| Compound | Theory | O 1s core-level shift [eV] | Si 2p binding energy shift of the right atom [eV] |
|---|---|---|---|
| HO–Si(O)–Si–SH dimers at +0.5% strain | VASP (PBE, initial state) | -0.31 | 0.23 |